trigonal MoP (molybdenum phosphide) (P3m1), Cu-for-Mo substitution, 1 in 18
functional: DFT-r2SCAN
remark: doubtful
energy of substitution: 2.47 eV

orthorhombic AgC₂N₃ (silver dicyanamide) (Pnma), Se-for-C substitution (site 2 of 2), 1 in 16
functional: DFT-HSE06
remark: doubtful: it includes the strain energy of another functional's geometry
energy of substitution: 2.40 eV

pyrite-type platinum pernitride, Lu-for-Pt substitution, 1 in 8
functional: DFT-HSE06
remark: doubtful: it includes the strain energy of another functional's geometry
energy of substitution: -1.14 eV

hexagonal Nb₄AlSiC₂ (P6̄m2), In-for-Si substitution, 1 in 4
functional: DFT-PBEsol
energy of substitution: 1.26 eV

trigonal strontium manganese iron oxide Sr₃Mn₂FeO₉ (P3m1), Na-for-Sr substitution (site 2 of 3), 1 in 9
functional: DFT-PBEsol
energy of substitution: 4.08 eV

Sn2Ge3Si7 (Pm), Ga substituting for Ge (site 2 of 3), 1 in 6
functional: DFT (LDA)
remark: doubtful: it includes the strain energy of another functional's geometry
energy of substitution: 0.24 eV

rhombohedral SnGeBi₂Te₅ (R3m), Cl-for-Te substitution (next to 6 Bi), 1 in 20
functional: DFT (LDA)
remark: doubtful: it includes the strain energy of another functional's geometry
energy of substitution: -0.70 eV

trigonal NbSnS₂Se₂ (P3̄m1), Bi-for-Sn substitution, 1 in 4
functional: r2SCAN+SOC
remark: doubtful: it includes the strain energy of another functional's geometry
energy of substitution: 1.76 eV

cubic MgScRhZn intermetallic (F4̄3m), Pd-for-Rh substitution, 1 in 8
functional: DFT-HSE06
energy of substitution: -0.23 eV

trigonal aluminum tin oxide AlSnO₃ (P3̄1m), Cd-for-Al substitution, 1 in 6
functional: mBEEF
remark: doubtful: it includes the strain energy of another functional's geometry
energy of substitution: 8.35 eV

CsK4CuO2Se (P4/mmm), F substituting for O, 1 in 8
functional: r2SCAN+D3(BJ)
energy of substitution: -0.37 eV

tetragonal cadmium tin zinc telluride CdSnZn₂Te₄ (I4̄), Sb-for-Cd substitution, 1 in 4
functional: MS1
remark: doubtful: it includes the strain energy of another functional's geometry
energy of substitution: 2.09 eV

tetragonal Si₁₁C (P4̄m2), Ge-for-Si substitution (site 4 of 6), 1 in 44
functional: DFT-r2SCAN
energy of substitution: 0.09 eV

trigonal calcium zinc oxide CaZnO₂ (P3₁21), Ag-for-Zn substitution, 1 in 9
functional: r2SCAN+D4
energy of substitution: 3.65 eV

trigonal magnesium yttrium copper phosphide MgYCuP₂ (P3m1), In-for-Mg substitution, 1 in 9
functional: DFT-r2SCAN
remark: doubtful
energy of substitution: 1.82 eV

trigonal Cd₄Zn₂S₃Te₃ (P3m1), Ga-for-Cd substitution (site 2 of 4), 1 in 12
functional: DFT-HSE06
remark: doubtful: it includes the strain energy of another functional's geometry
energy of substitution: 1.32 eV

tetragonal sodium silver indium telluride NaAgIn₂Te₄ (I4̄2m), Ge-for-In substitution, 1 in 8
functional: DFT-HSE06
remark: doubtful: it includes the strain energy of another functional's geometry
energy of substitution: 1.64 eV

monoclinic mercury zinc telluride Hg₃Zn₄Te₇ (Cm), Al-for-Zn substitution (site 1 of 4), 1 in 12
functional: DFT-PBEsol
remark: doubtful
energy of substitution: 0.65 eV

hexagonal ordered Sc₅Sb₁.₅As₁.₅ (P6̄2m), P-for-As substitution, 1 in 6
functional: DFT-PBEsol
energy of substitution: -0.09 eV

cubic InGa₂ intermetallic (Fd3̄m), Sn-for-Ga substitution, 1 in 16
functional: vdW-DF3-opt2
remark: doubtful: it includes the strain energy of another functional's geometry
energy of substitution: 0.05 eV

corundum-type titanium(III) oxide (R3̄c), Sn-for-Ti substitution, 1 in 16
functional: DFT-HSE06
remark: doubtful: it includes the strain energy of another functional's geometry
energy of substitution: 6.21 eV

monoclinic BaSiP₂O₈ (C2/m), Ge-for-Si substitution, 1 in 4
functional: vdW-DF2
remark: doubtful: it includes the strain energy of another functional's geometry
energy of substitution: 3.91 eV

Mo8P5 (Pm), C substituting for P (site 3 of 5), 1 in 10
functional: PET-MAD-S 1.6 (machine-learned potential)
remark: doubtful
energy of substitution: 1.82 eV

wolframite-type scandium niobate (P2/c), Ba-for-Sc substitution, 1 in 4
functional: DFT-PBEsol
energy of substitution: 5.03 eV